Relaxed structures from a DFT study of these cases:
- a Ga vacancy with added 2 H near the interface of amorphous Al2O3 on amorphous InGaZnO4
- a Ga vacancy near the interface of amorphous Al2O3 on amorphous InGaZnO4

They can include metastable forms and reference structures, such as a clean host or a free molecule. Learned potentials proposed many of the starting structures, and made any amorphous part.

A periodic cell (Al52Ga19H2In20O158Zn20, charge +2, net moment 1 μB), relaxed in r2SCAN:
271
Lattice="11 0 0 0 11 0 0 0 25.6374" pbc="T T T"
O 7.563 9.493 0.218
O 0.271 9.918 0.242
Ga 8.295 3.724 0.309
In 2.57 3.923 0.514
Zn 6.931 0.256 0.707
Zn 3.559 0.517 0.69
O 5.705 7.186 0.661
In 9.397 9.092 1.027
Ga 5.692 5.295 1.063
O 8.978 5.28 1.117
In 10.94 6.138 1.131
In 3.58 7.504 1.084
O 1.392 7.714 1.128
O 5.844 3.224 1.186
O 3.838 5.37 1.335
O 9.064 2.614 1.614
Zn 10.957 2.888 1.634
O 3.124 2.163 1.709
O 3.297 9.877 1.726
O 0.418 0.97 1.755
Zn 1.431 9.618 1.845
O 0.925 4.456 2.145
O 5.794 0.289 2.377
O 9.596 7.529 2.489
O 8.763 10.594 2.469
Ga 5.7 2.113 2.576
O 6.384 5.542 2.862
Zn 8.444 5.774 2.964
Ga 10.339 0.308 3.066
O 4.291 7.702 3.079
Ga 2.798 1.975 3.49
Zn 8.777 2.86 3.486
O 0.344 9.715 3.487
In 4.206 9.876 3.616
O 0.996 6.704 3.672
O 7.079 2.111 3.851
Zn 4.943 4.705 3.922
Ga 1.295 4.866 3.926
Ga 10.66 7.953 3.931
O 4.544 2.685 3.954
In 7.342 10.928 4.119
Zn 2.831 7.1 4.184
In 6.059 7.336 4.229
O 1.578 3.002 4.343
O 9.337 4.484 4.29
O 2.881 0.423 4.492
O 10.047 1.429 4.498
O 3.168 5.185 4.535
O 6.016 9.388 4.466
O 7.947 6.856 4.966
O 2.902 8.776 5.107
Zn 1.476 10.042 5.066
Ga 5.755 2.442 5.472
O 6.189 4.25 5.52
Zn 10.995 2.987 5.564
O 8.626 10.066 5.577
O 10.578 8.125 5.724
O 0.758 4.889 5.836
O 6.509 0.878 5.958
In 8.277 4.978 5.999
O 5.155 6.898 6.085
In 2.679 4.051 6.323
In 9.78 0.513 6.485
In 8.617 8.183 6.586
Zn 2.767 0.864 6.747
O 4.195 2.529 6.702
Zn 0.29 6.545 6.664
O 0.782 10.674 6.767
O 9.661 2.658 7.014
In 3.73 8.094 6.951
O 1.488 2.466 7.095
Zn 5.593 5.335 7.158
O 4.15 10.299 7.152
O 9.424 6.248 7.376
O 1.689 7.623 7.541
In 6.464 10.645 7.582
O 3.686 5.22 7.735
O 7.292 4.542 7.903
O 7.063 8.671 7.914
Ga 0.831 9.193 7.927
O 8.46 0.415 8.139
Ga 4.441 2.378 8.547
In 8.046 2.575 8.516
O 10.114 9.01 8.627
O 6.127 1.757 8.691
In 0.224 3.015 8.693
O 3.275 1.022 9.015
Zn 8.667 5.5 9.043
O 4.204 8.289 9.041
Ga 3.933 10.231 9.005
O 1.957 9.717 9.346
Ga 3.623 5.221 9.542
O 10.989 1.143 9.553
O 9.454 3.772 9.632
O 5.689 10.324 9.727
O 5.379 6.005 9.819
O 1.691 4.036 9.88
In 6.212 8.086 9.864
O 4.253 3.487 10.024
In 9.398 10.949 9.963
Zn 1.665 0.456 10.104
O 8.099 7.053 10.138
Ga 9.756 7.951 10.093
H 5.932 5.37 10.29
Zn 2.776 8.282 10.425
Zn 6.206 1.038 10.576
O 8.086 1.487 10.575
O 2.716 6.394 10.755
O 10.504 6.539 10.928
Ga 2.811 3.003 11.133
O 9.723 9.406 11.29
In 0.958 5.24 11.588
H 3.389 6.376 11.552
O 2.131 1.428 11.657
In 9.17 2.762 11.777
O 3.208 9.575 11.795
O 6.001 8.477 11.948
Zn 8.732 6.287 12.018
O 5.207 1.12 12.183
O 10.967 3.538 12.312
O 2.799 4.257 12.434
O 8.174 4.542 12.367
Zn 5.034 10.154 12.356
O 4.244 6.496 12.731
O 10.116 0.987 12.777
Ga 0.916 1.328 13.032
Ga 9.87 9.076 13.118
O 8.495 7.774 13.272
Ga 2.23 9.316 13.289
O 3.516 7.341 13.444
O 0.622 8.315 13.363
Ga 5.947 1.966 13.604
O 0.442 5.627 13.619
O 7.796 2.182 13.694
Ga 6.746 8.359 13.652
O 5.85 3.806 13.836
Zn 4.077 4.507 13.771
Al 7.731 4.064 14.015
O 6.319 10.135 14.042
O 1.528 10.863 13.984
Al 0.063 3.989 14.131
O 1.053 2.544 14.343
Al 0.638 7.016 14.604
O 9.575 9.961 14.672
In 9.321 1.073 14.809
O 9.424 3.746 14.851
O 7.503 5.589 14.989
O 3.133 9.197 14.973
O 5.784 7.608 15.212
O 5.349 1.438 15.319
O 4.17 5.718 15.401
Al 3.755 7.534 15.391
O 2.049 6.781 15.57
Al 6.22 10.904 15.62
O 3.155 3.456 15.728
O 10.274 7.252 15.655
Al 2.042 10.456 15.694
Al 5.887 5.734 15.813
O 0.713 4.294 16.037
Al 8.692 6.5 16.026
Al 1.439 2.532 16.085
Al 2.462 5.087 16.097
O 7.836 0.33 16.212
Al 9.896 8.985 16.152
O 2.343 1.047 16.307
Al 4.653 2.747 16.382
O 8.239 8.241 16.365
O 0.566 9.657 16.369
O 10.584 1.885 16.477
Al 9.802 3.554 16.687
O 5.82 4.089 16.675
O 5.553 9.748 16.765
Al 6.571 8.237 16.916
O 8.94 5.143 17.169
O 8.102 2.8 17.263
O 3.955 7.689 17.291
O 6.663 6.397 17.359
Al 7.301 4.323 17.615
O 2.793 10.169 17.628
Al 7.91 1.14 17.783
O 2.521 5.252 17.848
O 4.347 1.985 17.921
Al 4.255 9.325 17.874
O 1.585 2.622 18.037
Al 2.686 1.092 18.144
Al 1.047 9.597 18.079
Al 2.768 6.895 18.382
O 10.347 3.523 18.493
O 10.205 9.107 18.486
O 6.498 0.524 18.647
Al 10.917 1.794 18.625
O 1.407 7.964 18.576
O 9.357 0.802 18.735
Al 1.167 4.325 18.659
O 6.751 8.513 18.702
O 0.934 0.225 18.805
O 0.128 5.764 18.872
Al 7.217 6.796 19.143
Al 9.47 5.062 19.215
O 7.484 4.755 19.32
O 8.957 6.854 19.316
Al 10.712 7.449 19.264
Al 5.155 1.53 19.473
O 4.571 9.351 19.648
Al 9.496 10.292 19.638
Al 6.403 9.973 19.808
O 3.386 0.9 19.863
O 3.49 6.74 19.973
O 0.478 1.925 20.424
O 1.89 4.261 20.352
O 5.974 6.4 20.357
O 6.016 2.816 20.457
O 8.02 10.175 20.51
Al 0.996 0.21 20.711
Al 6.174 4.634 20.798
Al 4.87 7.769 20.774
O 2.097 9.778 20.841
O 5.595 0.365 20.887
O 9.787 4.723 20.937
O 0.128 7.491 20.991
Al 3.786 10.495 20.955
Al 2.967 5.48 21.089
O 10.477 10.357 21.057
Al 1.306 3.006 21.48
O 6.223 8.793 21.466
O 4.396 4.577 21.652
Al 6.616 1.675 21.828
Al 0.068 5.797 21.815
Al 1.682 8.189 21.773
O 3.625 8.254 22.02
Al 7.613 9.63 22.146
O 1.834 6.293 22.17
O 8.283 2.35 22.253
O 7.208 4.861 22.308
Al 8.896 4.202 22.395
O 1.009 0.485 22.525
O 2.7 2.463 22.501
O 0.433 3.974 22.637
O 3.884 10.949 22.763
Al 4.15 3.372 22.93
Al 10.625 10.249 22.861
O 7.011 0.116 23.02
O 9.082 9.086 22.99
O 5.617 2.4 23.138
O 9.794 5.944 23.087
Al 2.478 0.86 23.313
O 0.789 8.873 23.273
O 5.038 6.451 23.611
Al 4.156 7.921 23.648
Al 6.591 5.761 23.714
Al 5.367 10.842 23.75
Al 9.285 7.466 23.757
Al 8.707 1.717 23.872
O 10.015 0.538 24.187
O 9.327 3.539 24.22
O 7.591 7.168 24.204
Al 0.113 3.933 24.335
O 5.371 9.134 24.253
O 4.054 3.463 24.703
O 2.849 8.084 24.791
O 2.159 0.529 24.976
Al 5.715 2.644 25.03
Al 1.054 8.404 25.009
O 6.691 4.604 25.102
O 5.202 0.81 25.247
O 7.504 1.958 25.184
O 1.011 5.154 25.204
O 10.277 7.666 25.221
Al 6.559 8.223 25.203
O 0.611 2.581 25.359
Al 0.452 0.745 25.505

A periodic cell (Al52Ga19H2In20O158Zn20, charge +3), relaxed in r2SCAN:
271
Lattice="11 0 0 0 11 0 0 0 25.6374" pbc="T T T"
O 7.542 9.504 0.228
Ga 8.301 3.734 0.288
O 0.262 9.925 0.255
In 2.587 3.931 0.517
Zn 6.907 0.271 0.706
Zn 3.553 0.471 0.677
O 5.689 7.199 0.662
In 9.381 9.094 1.01
Ga 5.703 5.307 1.058
In 10.944 6.139 1.131
In 3.58 7.513 1.105
O 1.389 7.713 1.139
O 5.82 3.243 1.159
O 8.995 5.261 1.164
O 3.845 5.37 1.382
O 9.089 2.598 1.569
Zn 10.967 2.911 1.634
O 3.276 9.856 1.742
O 0.454 0.99 1.768
O 3.226 2.131 1.763
Zn 1.408 9.609 1.858
O 0.959 4.46 2.16
O 5.724 0.285 2.373
Ga 5.475 2.119 2.51
O 9.597 7.542 2.489
O 8.747 10.602 2.46
O 6.389 5.583 2.858
Ga 10.324 0.336 3.034
Zn 8.419 5.834 2.971
O 4.31 7.726 3.12
Zn 8.628 2.91 3.373
Ga 2.739 1.98 3.53
O 0.326 9.741 3.502
In 4.218 9.906 3.613
O 6.943 2.176 3.726
O 1.003 6.725 3.697
Zn 4.908 4.771 3.867
Ga 1.335 4.888 3.938
Ga 10.656 7.967 3.931
O 4.462 2.753 3.987
In 7.341 0.015 4.072
Zn 2.831 7.138 4.221
In 6.064 7.4 4.285
O 1.508 2.995 4.387
O 9.294 4.412 4.35
O 2.897 0.438 4.545
O 9.929 1.428 4.457
O 6.011 9.481 4.548
O 3.155 5.21 4.566
O 7.97 6.886 4.941
Zn 1.475 10.053 5.068
O 2.927 8.813 5.152
Ga 5.766 2.534 5.41
Zn 10.714 3.175 5.372
O 6.158 4.348 5.494
O 10.569 8.136 5.725
O 8.497 10.092 5.677
O 0.737 4.882 5.849
O 6.711 1.089 5.933
In 8.188 5.023 6.011
O 5.213 6.959 6.16
In 2.65 3.978 6.319
In 9.816 0.526 6.444
In 8.647 8.188 6.628
O 4.293 2.534 6.724
Zn 0.281 6.54 6.663
Zn 2.866 0.84 6.75
O 0.773 10.663 6.761
O 9.757 2.634 7.022
In 3.714 8.092 6.985
Zn 5.525 5.322 7.19
O 4.326 10.328 7.235
O 1.686 2.393 7.261
In 6.589 10.624 7.314
O 9.381 6.241 7.381
O 1.672 7.619 7.541
O 3.598 5.271 7.673
O 7.261 4.467 7.919
O 7.058 8.713 7.94
Ga 0.814 9.193 7.928
O 8.531 0.402 8.125
In 8.056 2.512 8.49
Ga 4.518 2.29 8.554
O 10.079 8.961 8.591
O 6.16 1.527 8.711
In 0.27 2.979 8.675
Zn 8.673 5.444 9.057
O 4.195 8.304 9.054
Ga 4.118 10.222 9.11
O 3.415 0.942 9.17
O 1.915 9.71 9.337
Ga 3.492 5.153 9.475
O 0.047 1.156 9.634
O 9.475 3.733 9.611
O 5.316 5.969 9.699
In 6.188 7.989 9.776
O 1.748 4.075 9.883
In 9.455 10.944 9.946
O 4.292 3.477 9.959
Zn 1.735 0.438 10.137
H 5.858 5.302 10.14
O 8.057 7.044 10.14
Ga 9.737 7.932 10.081
O 5.663 10.096 10.271
Zn 2.705 8.316 10.405
Zn 6.283 0.974 10.629
O 8.129 1.467 10.571
O 2.703 6.428 10.735
O 10.469 6.496 10.891
Ga 2.914 3.003 11.159
O 9.747 9.392 11.266
H 3.357 6.38 11.472
In 0.963 5.236 11.593
O 2.168 1.466 11.679
In 9.199 2.76 11.759
O 3.179 9.604 11.779
Zn 8.728 6.283 12.028
O 5.189 1.22 12.174
O 5.682 7.903 12.238
O 10.992 3.532 12.309
Zn 4.947 10.236 12.322
O 2.907 4.351 12.377
O 8.194 4.537 12.363
O 4.654 6.856 12.623
O 10.131 0.979 12.783
Ga 0.936 1.321 13.031
Ga 9.89 9.108 13.101
O 8.443 7.846 13.18
Ga 2.262 9.274 13.304
O 3.628 7.404 13.395
O 0.621 8.306 13.355
Ga 5.949 2.026 13.597
O 0.414 5.627 13.606
O 7.799 2.192 13.678
Ga 6.76 8.294 13.817
O 5.86 3.854 13.868
Zn 4.027 4.438 13.857
O 6.249 10.082 13.94
Al 7.748 4.079 14.015
O 1.534 10.841 13.966
Al 0.066 3.985 14.133
O 1.079 2.552 14.331
Al 0.623 7.01 14.6
O 9.559 9.954 14.665
In 9.319 1.075 14.797
O 9.426 3.743 14.852
O 7.516 5.618 14.981
O 3.131 9.202 14.999
O 5.336 1.429 15.285
Al 3.758 7.527 15.349
O 5.782 7.594 15.277
O 4.182 5.716 15.392
O 2.056 6.774 15.529
Al 6.19 10.884 15.555
O 3.175 3.462 15.701
O 10.258 7.247 15.657
Al 2.032 10.46 15.685
Al 5.895 5.709 15.827
O 0.725 4.294 16.023
Al 1.433 2.527 16.079
Al 2.46 5.093 16.093
Al 8.682 6.493 16.071
O 7.801 0.321 16.162
Al 9.891 8.986 16.154
O 2.349 1.05 16.295
O 8.216 8.251 16.338
Al 4.659 2.73 16.379
O 0.557 9.662 16.361
O 10.586 1.88 16.455
Al 9.79 3.535 16.689
O 5.826 4.075 16.687
O 5.555 9.748 16.743
Al 6.563 8.231 16.948
O 8.937 5.118 17.178
O 8.097 2.775 17.255
O 3.959 7.687 17.281
O 6.69 6.383 17.368
Al 7.302 4.295 17.638
O 2.786 10.174 17.628
Al 7.895 1.109 17.754
O 2.524 5.252 17.84
O 4.347 1.974 17.913
Al 4.248 9.328 17.857
O 1.584 2.618 18.026
Al 2.684 1.086 18.139
Al 1.044 9.594 18.071
Al 2.776 6.896 18.376
O 10.344 3.509 18.489
O 10.198 9.095 18.469
O 6.491 0.511 18.641
Al 10.911 1.784 18.627
O 1.406 7.959 18.563
O 9.351 0.78 18.702
Al 1.173 4.319 18.655
O 6.756 8.506 18.713
O 0.927 0.22 18.802
O 0.13 5.754 18.863
Al 9.475 5.051 19.216
Al 7.223 6.784 19.156
O 7.489 4.743 19.335
O 8.963 6.844 19.305
Al 10.717 7.44 19.256
Al 5.153 1.525 19.471
O 4.57 9.35 19.637
Al 9.493 10.281 19.628
Al 6.399 9.972 19.811
O 3.383 0.9 19.859
O 3.49 6.74 19.97
O 1.893 4.257 20.347
O 0.474 1.921 20.421
O 5.974 6.397 20.361
O 6.011 2.814 20.455
O 8.019 10.175 20.508
Al 0.994 0.205 20.706
Al 6.17 4.631 20.804
Al 4.868 7.769 20.772
O 2.096 9.775 20.838
O 5.593 0.364 20.886
O 9.793 4.721 20.939
Al 3.783 10.494 20.947
O 0.129 7.489 20.985
O 10.475 10.352 21.048
Al 2.965 5.48 21.086
Al 1.303 3.004 21.475
O 6.219 8.796 21.466
O 4.394 4.58 21.652
Al 6.614 1.677 21.825
Al 0.069 5.798 21.815
Al 1.682 8.187 21.77
O 3.623 8.25 22.021
Al 7.612 9.633 22.143
O 1.833 6.292 22.169
O 8.281 2.355 22.256
O 7.209 4.863 22.31
Al 8.897 4.202 22.394
O 1.004 0.482 22.523
O 2.695 2.46 22.499
O 0.437 3.974 22.638
O 3.88 10.948 22.757
Al 4.142 3.373 22.924
Al 10.624 10.249 22.855
O 7.013 0.121 23.02
O 9.082 9.094 22.991
O 5.611 2.403 23.135
O 9.793 5.947 23.088
Al 2.475 0.857 23.307
O 0.786 8.872 23.276
O 5.041 6.456 23.623
Al 6.597 5.774 23.71
Al 4.149 7.922 23.651
Al 5.363 10.845 23.739
Al 9.287 7.472 23.753
Al 8.701 1.712 23.872
O 10.019 0.545 24.195
O 9.338 3.538 24.226
O 7.593 7.183 24.208
Al 0.126 3.933 24.335
O 5.36 9.142 24.25
O 4.049 3.475 24.698
O 2.847 8.084 24.805
O 2.158 0.524 24.974
Al 5.71 2.647 25.018
Al 1.053 8.407 25.011
O 6.716 4.63 25.106
O 5.191 0.812 25.242
O 7.493 1.966 25.179
O 1.016 5.156 25.213
O 10.275 7.668 25.224
Al 6.547 8.232 25.199
O 0.642 2.59 25.371
Al 0.454 0.752 25.504

A periodic cell (Al52Ga19H2In20O158Zn20, charge +3, net moment 2 μB), relaxed in r2SCAN:
271
Lattice="11 0 0 0 11 0 0 0 25.6374" pbc="T T T"
Ga 8.264 3.715 0.101
O 7.569 9.466 0.202
O 0.271 9.896 0.227
In 2.595 3.942 0.505
Zn 3.51 0.53 0.689
O 5.731 7.185 0.669
Zn 6.806 0.124 0.767
In 9.403 9.086 1.021
Ga 5.693 5.295 1.077
In 3.611 7.531 1.074
O 1.422 7.718 1.119
O 5.801 3.209 1.173
O 8.998 5.173 1.192
In 0.009 6.141 1.181
O 3.843 5.39 1.321
Zn 0.054 2.868 1.601
O 9.101 2.965 1.632
O 0.272 0.958 1.698
O 3.04 2.169 1.703
O 3.3 9.875 1.712
Zn 1.436 9.614 1.829
O 0.937 4.45 2.166
O 5.743 0.288 2.412
O 9.599 7.493 2.475
O 8.734 10.595 2.459
Ga 5.74 2.121 2.586
O 6.391 5.531 2.868
Ga 10.32 0.267 3.092
Zn 8.427 5.797 3.058
O 4.304 7.708 3.076
Ga 2.817 1.984 3.503
O 0.344 9.699 3.472
Zn 8.819 2.861 3.567
O 0.999 6.692 3.633
In 4.202 9.88 3.618
O 7.133 2.082 3.815
Ga 1.306 4.859 3.948
Ga 10.664 7.934 3.93
O 4.569 2.679 3.951
Zn 4.964 4.709 3.961
In 7.343 10.919 4.148
Zn 2.837 7.095 4.169
O 9.351 4.508 4.317
In 6.053 7.344 4.251
O 1.592 2.999 4.364
O 2.872 0.41 4.456
O 10.057 1.438 4.487
O 3.178 5.184 4.54
O 6.011 9.392 4.484
O 7.948 6.85 4.97
O 2.899 8.765 5.101
Zn 1.484 10.041 5.064
Ga 5.727 2.437 5.51
O 6.205 4.231 5.536
Zn 0.031 2.979 5.608
O 8.668 10.072 5.567
O 10.581 8.109 5.715
O 0.769 4.901 5.843
O 6.515 0.884 5.958
In 8.293 4.972 6.04
O 5.146 6.881 6.09
In 2.685 4.066 6.345
In 9.783 0.526 6.512
In 8.632 8.194 6.605
O 4.178 2.527 6.713
Zn 0.293 6.547 6.688
Zn 2.721 0.859 6.826
O 0.792 10.68 6.763
O 9.644 2.672 7.005
In 3.731 8.096 6.952
O 1.474 2.486 7.116
Zn 5.604 5.341 7.189
O 4.139 10.298 7.155
O 9.43 6.253 7.392
O 1.692 7.63 7.542
In 6.452 10.654 7.597
O 3.697 5.216 7.754
O 7.295 4.552 7.926
O 7.054 8.676 7.901
Ga 0.832 9.198 7.936
O 8.453 0.418 8.151
In 8.04 2.58 8.532
Ga 4.433 2.384 8.563
O 10.108 9.005 8.612
O 6.12 1.76 8.685
In 0.223 3.026 8.727
O 3.259 1.022 8.999
O 4.206 8.287 9.043
Ga 3.928 10.226 9.012
Zn 8.678 5.51 9.072
O 1.957 9.717 9.351
O 10.992 1.12 9.509
O 9.452 3.772 9.641
Ga 3.625 5.223 9.562
O 5.684 10.332 9.724
O 5.383 6.005 9.825
O 1.696 4.045 9.891
In 6.212 8.09 9.87
O 4.253 3.485 10.041
In 9.39 10.964 9.988
Zn 1.659 0.449 10.117
O 8.098 7.071 10.142
Ga 9.758 7.961 10.095
H 5.934 5.377 10.309
Zn 2.78 8.28 10.431
Zn 6.198 1.043 10.581
O 8.076 1.503 10.579
O 2.717 6.396 10.767
O 10.497 6.529 10.906
Ga 2.809 3.011 11.153
O 9.741 9.413 11.292
In 0.953 5.249 11.599
H 3.392 6.38 11.566
O 2.119 1.435 11.654
In 9.155 2.77 11.799
O 3.21 9.585 11.789
O 6.002 8.487 11.949
Zn 8.735 6.301 12.028
O 5.197 1.128 12.183
O 10.963 3.54 12.313
O 8.17 4.557 12.372
Zn 5.032 10.16 12.367
O 2.79 4.265 12.45
O 4.247 6.497 12.732
O 10.107 0.981 12.766
Ga 0.905 1.331 13.03
Ga 9.876 9.092 13.129
O 8.501 7.79 13.274
Ga 2.231 9.317 13.282
O 3.523 7.348 13.441
O 0.624 8.318 13.359
Ga 5.946 1.974 13.601
O 0.422 5.635 13.623
O 7.797 2.189 13.688
Ga 6.749 8.367 13.653
O 5.851 3.814 13.838
Zn 4.078 4.513 13.778
Al 7.726 4.075 14.02
O 6.32 10.143 14.039
O 1.526 10.865 13.97
Al 0.058 3.993 14.135
O 1.038 2.542 14.346
Al 0.635 7.024 14.607
O 9.582 9.969 14.689
In 9.319 1.076 14.812
O 9.419 3.746 14.856
O 7.506 5.599 14.994
O 3.141 9.206 14.965
O 5.786 7.618 15.213
O 5.348 1.445 15.313
O 4.172 5.727 15.403
Al 3.759 7.543 15.388
O 2.052 6.787 15.564
Al 6.218 10.913 15.614
O 3.154 3.462 15.718
O 10.281 7.259 15.67
Al 2.045 10.465 15.676
Al 5.889 5.745 15.815
O 0.714 4.297 16.038
Al 8.698 6.507 16.027
Al 1.44 2.535 16.082
Al 2.464 5.094 16.091
O 7.83 0.342 16.213
Al 9.904 8.992 16.178
O 2.345 1.049 16.299
Al 4.654 2.756 16.372
O 8.24 8.245 16.368
O 0.583 9.66 16.359
O 10.583 1.887 16.486
Al 9.8 3.557 16.691
O 5.821 4.098 16.674
O 5.561 9.759 16.768
Al 6.574 8.246 16.915
O 8.941 5.149 17.173
O 8.099 2.807 17.274
O 3.962 7.701 17.29
O 6.661 6.406 17.365
Al 7.3 4.334 17.614
O 2.804 10.181 17.636
Al 7.909 1.147 17.782
O 2.526 5.255 17.843
O 4.346 1.988 17.908
Al 4.264 9.335 17.874
O 1.59 2.618 18.036
Al 2.691 1.09 18.134
Al 1.064 9.6 18.066
Al 2.776 6.898 18.374
O 10.202 9.103 18.445
O 10.35 3.522 18.493
Al 10.917 1.792 18.613
Al 1.173 4.324 18.648
O 1.413 7.966 18.565
O 6.498 0.532 18.661
O 9.354 0.8 18.733
O 6.758 8.525 18.707
O 0.933 0.222 18.804
O 0.134 5.758 18.878
Al 7.228 6.806 19.137
Al 9.474 5.058 19.219
Al 10.72 7.447 19.244
O 7.479 4.767 19.321
O 8.967 6.855 19.32
Al 5.146 1.534 19.455
Al 9.5 10.28 19.613
O 4.586 9.369 19.655
Al 6.414 9.987 19.807
O 3.414 0.892 19.858
O 3.506 6.744 19.965
O 1.907 4.258 20.34
O 0.478 1.919 20.425
O 5.989 2.851 20.422
O 5.991 6.426 20.367
O 8.032 10.164 20.509
Al 0.985 0.205 20.705
Al 6.178 4.663 20.779
Al 4.875 7.782 20.765
O 2.095 9.781 20.837
O 5.634 0.39 20.924
O 9.784 4.692 20.939
O 0.146 7.494 20.965
O 10.478 10.331 21.037
Al 3.777 10.486 20.956
Al 2.977 5.48 21.078
Al 1.308 3.011 21.466
O 6.216 8.815 21.489
O 4.404 4.582 21.664
Al 6.588 1.751 21.756
Al 0.079 5.796 21.79
Al 1.687 8.177 21.754
O 3.631 8.271 22.006
Al 7.639 9.596 22.131
O 1.85 6.299 22.154
O 8.252 2.31 22.263
O 7.203 4.835 22.299
Al 8.896 4.165 22.401
O 0.994 0.457 22.53
O 2.699 2.44 22.481
O 0.468 3.993 22.629
Al 10.633 10.204 22.835
O 3.884 10.943 22.764
Al 4.142 3.351 22.913
O 9.831 5.986 23.046
O 9.094 9.055 22.975
O 7.116 0.1 23.106
O 5.602 2.344 23.134
Al 2.464 0.848 23.305
O 0.788 8.838 23.268
O 5.06 6.485 23.616
Al 4.161 7.944 23.632
Al 6.595 5.76 23.687
Al 5.375 10.854 23.731
Al 8.458 1.345 23.769
Al 9.311 7.455 23.757
O 9.952 0.446 24.153
O 9.316 3.699 24.183
O 7.617 7.14 24.207
O 5.389 9.148 24.241
Al 0.097 3.944 24.315
O 4.051 3.441 24.686
O 2.864 8.097 24.784
O 2.127 0.532 24.969
Al 5.685 2.61 25.041
Al 1.066 8.387 25.001
O 6.67 4.616 25.094
O 7.513 1.951 25.184
O 1.017 5.128 25.23
Al 6.563 8.197 25.173
O 5.198 0.785 25.258
O 0.529 2.551 25.311
O 10.276 7.628 25.25
Al 0.392 0.725 25.448
